According to optB88-vdW, a sheet of ordered WS$_{1.5}$Se$_{0.5}$ (Pmc2$_{1}$) (1 monolayer) (remark: doubtful: it includes the strain energy of another functional's geometry) has a formation energy from the elements of -0.81 eV atom⁻¹.